* rhombohedral Sc<sub>2</sub>STe<sub>2</sub> (R-3m): HSE theoretical energy gap 0.5 eV
* orthorhombic ordered Al<sub>2</sub>Zr<sub>0.5</sub>Ti<sub>0.5</sub>O<sub>5</sub> (Amm2): r²SCAN effective mass of electrons 3.96 m_e
* Sr2CrTaO6 (I4/m): TASK (remark: not the ground state) highest spin moment of any atom 2.966 μB, median optical transition energy 8.033 eV
* monoclinic ordered Sn<sub>0.5</sub>Ge<sub>0.5</sub>Pb<sub>2</sub> (Cm), at 4 GPa: GGA-PBEsol density of electronic states g(E) within roughly 0.2 eV on either side of the Fermi level 0.182 states/eV per atom
* trigonal HfNbMo<sub>2</sub>N<sub>4</sub> (P-3m1), P-3m1 order with 0% unlike pairs: PET-OMat-S (machine-learned potential) volume 11 Å^3/atom
* rhombohedral Ta<sub>5</sub>C<sub>3</sub>Sb<sub>2</sub> (R-3m): HSE12s density of electronic states g(E) within roughly 0.2 eV on either side of the Fermi level 0.438 states/eV per atom
* RhPt5Ru4 (P4/mmm), on the lattice of RhPt5Cu4: r²SCAN theoretical energy gap 0.0 eV
* Fe3Ni2 (P-3m1), on the lattice of Al3Ni2: rSCAN density of electronic states g(E) within roughly 0.2 eV on either side of the Fermi level 0.684 states/eV per atom, spin polarization near the Fermi level -62.04 %, highest spin moment of any atom 3.157 μB [measured: unstrained Fe0.6Ni0.4 (alloy, Fm-3m): ordered moment 2.44 μB (polycrystal, for Fe, 298 K, disordered, neutron scattering)]
* hexagonal VAlO<sub>3</sub> (P6<sub>3</sub>/mmc), spins parallel: r²SCAN volume 10 Å^3/atom
* monoclinic Ag<sub>2</sub>Au<sub>6</sub>BiSb (C2): OFR2 theoretical energy gap 0.0 eV
* trigonal Pt<sub>2</sub>ZnAl<sub>2</sub> (P-3m1), at 8 GPa: HSEsol volume 15 Å^3/atom
* SbTeCl, two-dimensional (2D) nanosheet: HSE (remark: doubtful) E<sub>vac</sub> − E<sub>CBM</sub> 3.8 eV
* B5P3As2 (C2): r²SCAN (remark: doubtful) effective mass of electrons 0.29 m_e
* tetragonal Mn<sub>2</sub>CuSnS<sub>4</sub> (I-42m): GGA-PBEsol magnetization M 0.0 μ_B/atom
* triclinic C<sub>12</sub>H<sub>4</sub>F<sub>4</sub>Cl<sub>2</sub>Se<sub>2</sub> (P-1), -1.5% uniaxial strain along [010]: HSE06+D3 distance from C to its farthest first-shell neighbor 1.391 Å, mean strain normal to the load axis 0.912 %
* hexagonal AgCuIn<sub>2</sub> (P-6m2): HSE volume 20 Å^3/atom